Computed values

Mo6SbS8 (R-3), cell and coordinates from the r²SCAN meta-GGA by LAK → ballistic conductance per unit area across the (0001) plane 0.242 ×10¹⁵ S/m², ballistic conductance per unit area across the (10-10) plane 0.127 ×10¹⁵ S/m², ballistic conductance per unit area across the (11-20) plane 0.125 ×10¹⁵ S/m², ballistic conductance per unit area across the (10-11) plane 0.174 ×10¹⁵ S/m²
Mo3NiB3 (Cmcm), r2SCAN-optimized geometry with lattice parameters a < b < c by LAK → ballistic conductance per unit area across the (001) plane 0.487 ×10¹⁵ S/m², ballistic conductance per unit area across the (100) plane 0.490 ×10¹⁵ S/m², ballistic conductance per unit area across the (010) plane 0.528 ×10¹⁵ S/m², ballistic conductance per unit area across the (110) plane 0.507 ×10¹⁵ S/m², ballistic conductance per unit area across the (101) plane 0.493 ×10¹⁵ S/m², ballistic conductance per unit area across the (011) plane 0.538 ×10¹⁵ S/m²
SrPd5 (P6/mmm) by r2SCAN meta-GGA (remark: not checked against measurements) → ballistic conductance per unit area across the (0001) plane 0.835 ×10¹⁵ S/m², ballistic conductance per unit area across the (10-10) plane 0.579 ×10¹⁵ S/m², ballistic conductance per unit area across the (11-20) plane 0.590 ×10¹⁵ S/m², ballistic conductance per unit area across the (10-11) plane 0.807 ×10¹⁵ S/m², orientation-averaged ballistic conductance per unit area 0.727 ×10¹⁵ S/m²
Li2IrGa (F-43m), cell and coordinates from the r²SCAN meta-GGA by LAK → ballistic conductance per unit area across the (001) plane 0.748 ×10¹⁵ S/m², ballistic conductance per unit area across the (110) plane 0.728 ×10¹⁵ S/m², ballistic conductance per unit area across the (111) plane 0.718 ×10¹⁵ S/m²
Lu2Ni12P7 (P-6), cell and coordinates from the r²SCAN meta-GGA by r2SCAN + spin-orbit coupling → ballistic conductance per unit area across the (0001) plane 0.415 ×10¹⁵ S/m², ballistic conductance per unit area across the (10-10) plane 0.162 ×10¹⁵ S/m², ballistic conductance per unit area across the (11-20) plane 0.163 ×10¹⁵ S/m², ballistic conductance per unit area across the (10-11) plane 0.383 ×10¹⁵ S/m²
BaCd2 (Imma), r2SCAN-optimized geometry with lattice parameters a < b < c by r2SCAN meta-GGA → ballistic conductance per unit area across the (111) plane 0.262 ×10¹⁵ S/m²
NbRh (Pmma), r2SCAN structure, axes b < c < a by HSE06 hybrid DFT → ballistic conductance per unit area across the (001) plane 0.871 ×10¹⁵ S/m², ballistic conductance per unit area across the (100) plane 0.651 ×10¹⁵ S/m², ballistic conductance per unit area across the (010) plane 0.949 ×10¹⁵ S/m², ballistic conductance per unit area across the (110) plane 0.955 ×10¹⁵ S/m², ballistic conductance per unit area across the (101) plane 0.858 ×10¹⁵ S/m², ballistic conductance per unit area across the (011) plane 1.00 ×10¹⁵ S/m²
TaBe12 (I4/mmm), cell and coordinates from the r²SCAN meta-GGA by r2SCAN + spin-orbit coupling → ballistic conductance per unit area across the (001) plane 0.581 ×10¹⁵ S/m², ballistic conductance per unit area across the (100) plane 0.387 ×10¹⁵ S/m², ballistic conductance per unit area across the (110) plane 0.408 ×10¹⁵ S/m², ballistic conductance per unit area across the (101) plane 0.540 ×10¹⁵ S/m², ballistic conductance per unit area across the (111) plane 0.514 ×10¹⁵ S/m²
L11 PtCu by HSE06 hybrid DFT (remark: not checked against measurements) → ballistic conductance per unit area across the (0001) plane 0.484 ×10¹⁵ S/m², ballistic conductance per unit area across the (10-10) plane 0.983 ×10¹⁵ S/m², ballistic conductance per unit area across the (11-20) plane 1.02 ×10¹⁵ S/m², ballistic conductance per unit area across the (10-11) plane 0.985 ×10¹⁵ S/m², orientation-averaged ballistic conductance per unit area 0.890 ×10¹⁵ S/m²
SrPt3Al2 (P6/mmm), cell and coordinates from the r²SCAN meta-GGA by LAK → ballistic conductance per unit area across the (0001) plane 0.767 ×10¹⁵ S/m², ballistic conductance per unit area across the (10-10) plane 0.267 ×10¹⁵ S/m², ballistic conductance per unit area across the (11-20) plane 0.281 ×10¹⁵ S/m², ballistic conductance per unit area across the (10-11) plane 0.650 ×10¹⁵ S/m²
LuCoGe2 (Cmcm), r2SCAN cell and atomic positions, with b > c > a by GGA-PBEsol → ballistic conductance per unit area across the (111) plane 0.698 ×10¹⁵ S/m²
HfMo2 (P63/mmc), r2SCAN structure by LAK → ballistic conductance per unit area across the (0001) plane 0.412 ×10¹⁵ S/m², ballistic conductance per unit area across the (10-10) plane 0.483 ×10¹⁵ S/m², ballistic conductance per unit area across the (11-20) plane 0.487 ×10¹⁵ S/m², ballistic conductance per unit area across the (10-11) plane 0.491 ×10¹⁵ S/m²
ZrCuGa (P63/mmc) by r2SCAN + spin-orbit coupling (remark: not checked against measurements; the lattice has imaginary phonons at 295 K in one or more functionals) → ballistic conductance per unit area across the (0001) plane 0.701 ×10¹⁵ S/m², ballistic conductance per unit area across the (10-10) plane 0.615 ×10¹⁵ S/m², ballistic conductance per unit area across the (11-20) plane 0.632 ×10¹⁵ S/m², ballistic conductance per unit area across the (10-11) plane 0.689 ×10¹⁵ S/m², orientation-averaged ballistic conductance per unit area 0.689 ×10¹⁵ S/m²
ZrCuSn (Pnma), r2SCAN-optimized geometry with lattice parameters b < a < c by LAK → ballistic conductance per unit area across the (111) plane 0.341 ×10¹⁵ S/m²
LuAu3 (Pmmn), r2SCAN cell and atomic positions, with b > c > a by HSE06 hybrid DFT → ballistic conductance per unit area across the (111) plane 0.538 ×10¹⁵ S/m²
SrCu2Si2 (I4/mmm) by TASK (remark: not checked against measurements) → ballistic conductance per unit area across the (001) plane 0.654 ×10¹⁵ S/m², ballistic conductance per unit area across the (100) plane 0.572 ×10¹⁵ S/m², ballistic conductance per unit area across the (110) plane 0.553 ×10¹⁵ S/m², ballistic conductance per unit area across the (101) plane 0.588 ×10¹⁵ S/m², ballistic conductance per unit area across the (111) plane 0.564 ×10¹⁵ S/m², orientation-averaged ballistic conductance per unit area 0.599 ×10¹⁵ S/m²
CaPtAs (I41md), cell and coordinates from the r²SCAN meta-GGA by LAK → ballistic conductance per unit area across the (001) plane 0.166 ×10¹⁵ S/m², ballistic conductance per unit area across the (100) plane 0.325 ×10¹⁵ S/m², ballistic conductance per unit area across the (110) plane 0.365 ×10¹⁵ S/m², ballistic conductance per unit area across the (101) plane 0.325 ×10¹⁵ S/m², ballistic conductance per unit area across the (111) plane 0.365 ×10¹⁵ S/m²
hexagonal WC by HSE06 hybrid DFT (remark: not checked against measurements) → ballistic conductance per unit area across the (0001) plane 0.179 ×10¹⁵ S/m², ballistic conductance per unit area across the (10-10) plane 0.180 ×10¹⁵ S/m², ballistic conductance per unit area across the (11-20) plane 0.181 ×10¹⁵ S/m², ballistic conductance per unit area across the (10-11) plane 0.191 ×10¹⁵ S/m², orientation-averaged ballistic conductance per unit area 0.186 ×10¹⁵ S/m²
Li5Tl2 (R-3m), r2SCAN structure by LAK → ballistic conductance per unit area across the (0001) plane 0.605 ×10¹⁵ S/m², ballistic conductance per unit area across the (10-10) plane 0.598 ×10¹⁵ S/m², ballistic conductance per unit area across the (11-20) plane 0.584 ×10¹⁵ S/m², ballistic conductance per unit area across the (10-11) plane 0.603 ×10¹⁵ S/m²
TaZn2 (P63/mmc), r2SCAN structure by r2SCAN + spin-orbit coupling → ballistic conductance per unit area across the (0001) plane 0.304 ×10¹⁵ S/m², ballistic conductance per unit area across the (10-10) plane 0.243 ×10¹⁵ S/m², ballistic conductance per unit area across the (11-20) plane 0.239 ×10¹⁵ S/m², ballistic conductance per unit area across the (10-11) plane 0.262 ×10¹⁵ S/m²
La3Pd4Si4 (Immm), r2SCAN-optimized geometry with lattice parameters a < b < c by GGA-PBEsol → ballistic conductance per unit area across the (001) plane 0.329 ×10¹⁵ S/m², ballistic conductance per unit area across the (100) plane 0.540 ×10¹⁵ S/m², ballistic conductance per unit area across the (010) plane 0.463 ×10¹⁵ S/m², ballistic conductance per unit area across the (110) plane 0.499 ×10¹⁵ S/m², ballistic conductance per unit area across the (101) plane 0.539 ×10¹⁵ S/m², ballistic conductance per unit area across the (011) plane 0.462 ×10¹⁵ S/m²
ullmannite-type PdSbTe, cell and coordinates from the r²SCAN meta-GGA by LAK → ballistic conductance per unit area across the (001) plane 0.386 ×10¹⁵ S/m², ballistic conductance per unit area across the (110) plane 0.350 ×10¹⁵ S/m², ballistic conductance per unit area across the (111) plane 0.357 ×10¹⁵ S/m²
HfRuP (P-62m), cell and coordinates from the r²SCAN meta-GGA by r2SCAN + spin-orbit coupling → ballistic conductance per unit area across the (0001) plane 0.696 ×10¹⁵ S/m², ballistic conductance per unit area across the (10-10) plane 0.265 ×10¹⁵ S/m², ballistic conductance per unit area across the (11-20) plane 0.265 ×10¹⁵ S/m², ballistic conductance per unit area across the (10-11) plane 0.610 ×10¹⁵ S/m²
LuRuB4 (Pbam), crystal structure from r2SCAN, cell edges c, a, b in order of increasing length by GGA-PBEsol → ballistic conductance per unit area across the (001) plane 0.247 ×10¹⁵ S/m², ballistic conductance per unit area across the (100) plane 0.293 ×10¹⁵ S/m², ballistic conductance per unit area across the (010) plane 0.286 ×10¹⁵ S/m², ballistic conductance per unit area across the (110) plane 0.295 ×10¹⁵ S/m², ballistic conductance per unit area across the (101) plane 0.270 ×10¹⁵ S/m², ballistic conductance per unit area across the (011) plane 0.255 ×10¹⁵ S/m²
LuRuB2 (Pnma), r2SCAN-optimized geometry with lattice parameters b < a < c by GGA-PBEsol → ballistic conductance per unit area across the (001) plane 0.341 ×10¹⁵ S/m², ballistic conductance per unit area across the (100) plane 0.357 ×10¹⁵ S/m², ballistic conductance per unit area across the (010) plane 0.373 ×10¹⁵ S/m², ballistic conductance per unit area across the (110) plane 0.362 ×10¹⁵ S/m², ballistic conductance per unit area across the (101) plane 0.349 ×10¹⁵ S/m², ballistic conductance per unit area across the (011) plane 0.364 ×10¹⁵ S/m²
YRhGe (Pnma), r2SCAN-optimized geometry with lattice parameters b < a < c by r2SCAN + spin-orbit coupling → ballistic conductance per unit area across the (001) plane 0.268 ×10¹⁵ S/m², ballistic conductance per unit area across the (100) plane 0.276 ×10¹⁵ S/m², ballistic conductance per unit area across the (010) plane 0.381 ×10¹⁵ S/m², ballistic conductance per unit area across the (110) plane 0.360 ×10¹⁵ S/m², ballistic conductance per unit area across the (101) plane 0.290 ×10¹⁵ S/m², ballistic conductance per unit area across the (011) plane 0.380 ×10¹⁵ S/m²
alpha-Tl, cell and coordinates from the r²SCAN meta-GGA by GGA-PBEsol → ballistic conductance per unit area across the (0001) plane 0.793 ×10¹⁵ S/m², ballistic conductance per unit area across the (10-10) plane 0.611 ×10¹⁵ S/m², ballistic conductance per unit area across the (11-20) plane 0.578 ×10¹⁵ S/m², ballistic conductance per unit area across the (10-11) plane 0.663 ×10¹⁵ S/m²
LaMg2Cu9 (P63/mmc), r2SCAN structure by r2SCAN + spin-orbit coupling → ballistic conductance per unit area across the (0001) plane 0.524 ×10¹⁵ S/m², ballistic conductance per unit area across the (10-10) plane 0.359 ×10¹⁵ S/m², ballistic conductance per unit area across the (11-20) plane 0.365 ×10¹⁵ S/m², ballistic conductance per unit area across the (10-11) plane 0.382 ×10¹⁵ S/m²
BaCd (Pm-3m), r2SCAN structure by LAK → ballistic conductance per unit area across the (001) plane 0.437 ×10¹⁵ S/m², ballistic conductance per unit area across the (110) plane 0.475 ×10¹⁵ S/m², ballistic conductance per unit area across the (111) plane 0.500 ×10¹⁵ S/m²
CaPd2Ge2 (I4/mmm), cell and coordinates from the r²SCAN meta-GGA by HSE06 hybrid DFT → ballistic conductance per unit area across the (001) plane 0.649 ×10¹⁵ S/m², ballistic conductance per unit area across the (100) plane 0.669 ×10¹⁵ S/m², ballistic conductance per unit area across the (110) plane 0.652 ×10¹⁵ S/m², ballistic conductance per unit area across the (101) plane 0.677 ×10¹⁵ S/m², ballistic conductance per unit area across the (111) plane 0.667 ×10¹⁵ S/m²
rocksalt YSe (Fm-3m), cell and coordinates from the r²SCAN meta-GGA by GGA-PBEsol (remark: the lattice has imaginary phonons at 295 K in one or more functionals) → ballistic conductance per unit area across the (001) plane 0.634 ×10¹⁵ S/m², ballistic conductance per unit area across the (110) plane 0.712 ×10¹⁵ S/m², ballistic conductance per unit area across the (111) plane 0.738 ×10¹⁵ S/m²
YIrSn (Pnma), r2SCAN structure, axes b < a < c by r2SCAN meta-GGA → ballistic conductance per unit area across the (111) plane 0.452 ×10¹⁵ S/m²